CoNi2S4 in I41/amd / PBE / lattice parameter along the a axis 6.638 Å / c lattice constant 9.388 Å
ordered In₀.₅Ga₀.₅P₀.₅As₀.₅ in No. 160, Ga-site Zn, 1 in every 7 substituted / PBEsol / lattice parameter along the a axis 4.037 Å / c lattice constant 20.27 Å / ⟨d⟩ from the doped site to its 4 NNs 2.426 Å / volumetric strain based on volume per atom -0.864 %
VF2 in P42/mnm / PBE / lattice parameter along the a axis 4.835 Å / c lattice constant 3.290 Å / mass density 3.840 g/cm3 / mean nearest-neighbour (NN) spacing 2.096 Å / smallest interatomic separation 2.096 Å; vs expt.: a = 4.803, c = 3.235 Å (rutile), density 3.96 g/cm³ (293 K)
BeCd₂Te₃ in No. 44 / PBEsol / lattice parameter along the a axis 4.329 Å / length of lattice vector b 13.07 Å / c lattice constant 6.269 Å / mass density 5.773 g/cm3 / mean nearest-neighbour (NN) spacing 2.560 Å / average nearest-neighbor distance around Cd (CN = 4) 2.797 Å
ordered Si₂.₅Ge₀.₅C₂ in No. 82 / PBE / lattice parameter along the a axis 7.272 Å / c lattice constant 4.625 Å / mass density 3.546 g/cm3 / mean nearest-neighbour (NN) spacing 1.960 Å / average nearest-neighbor distance around Si (CN = 3) 1.939 Å
ordered AlSe₀.₇₅S₀.₂₅ in No. 156, Al-site Zn (site 4 of 4), 1 in every 16 substituted / r²SCAN+D3(BJ) / lattice parameter along the a axis 3.716 Å / c lattice constant 16.06 Å / ⟨d⟩ from the doped site to its 4 NNs 2.456 Å / volumetric strain based on volume per atom -0.708 %
L1₁-ordered PtCu / PBE / lattice parameter along the a axis 2.738 Å / c lattice constant 12.88 Å; vs expt.: a = 2.7, c = 12.9 Å (L1_1 (rhombohedral, ordered))
TiMo₇N₈ in No. 156, N-site C (site 2 of 4), 1 in every 16 substituted / r2SCAN / lattice parameter along the a axis 5.758 Å / c lattice constant 5.589 Å / ⟨d⟩ from the doped site to its 6 NNs 2.150 Å / volumetric strain based on volume per atom 0.466 %
ordered SnS₁.₅Se₀.₅ in No. 156, Se-site Sb, 1 in every 4 substituted / r²SCAN+D3(BJ) / lattice parameter along the a axis 3.692 Å / c lattice constant 12.28 Å / ⟨d⟩ from the doped site to its 3 NNs 2.904 Å / volumetric strain based on volume per atom 1.381 %
ordered AlP₀.₅As₀.₅ in No. 160, (0001) biaxial strain ε = +1.2% (a {111} plane of the underlying cubic structure) / PBEsol / lattice parameter along the a axis 3.989 Å / c lattice constant 19.18 Å
ThCr₄Al₈ in No. 139, Cr-site Co, 25% Co doping / PBEsol / lattice parameter along the a axis 8.859 Å / c lattice constant 5.043 Å / ⟨d⟩ from the doped site to its 10 NNs 2.590 Å / volumetric strain based on volume per atom -0.391 %
Bi₅SbTe₆ in No. 156 / PBE+D3(BJ) / lattice parameter along the a axis 4.402 Å / c lattice constant 23.75 Å
GeSi4 in C2/m / PBEsol / lattice parameter along the a axis 6.719 Å / length of lattice vector b 3.879 Å / c lattice constant 15.99 Å
ordered Ga₀.₅Al₀.₅P₀.₂₅As₀.₇₅ in No. 156, As-site Te (next to 3 Al and 1 Ga), 8.33% Te doping / PBE / lattice parameter along the a axis 4.043 Å / c lattice constant 13.26 Å / ⟨d⟩ from the doped site to its 4 NNs 2.719 Å / volumetric strain based on volume per atom 2.399 %
In in Im-3m / PBE / lattice parameter along the a axis 3.794 Å / mass density 6.981 g/cm3 / mean nearest-neighbour (NN) spacing 3.286 Å / smallest interatomic separation 3.286 Å; vs expt.: In (I4/mmm): density 7.36 g/cm³ (273 K)
ordered Sb₂Se₁.₅Te₁.₅ in No. 12, Se-site Cl (6-fold site), 16.7% Cl doping / r²SCAN+rVV10 / lattice parameter along the a axis 20.18 Å / length of lattice vector b 4.149 Å / c lattice constant 7.306 Å / ⟨d⟩ from the doped site to its 6 NNs 3.097 Å / volumetric strain based on volume per atom 1.230 %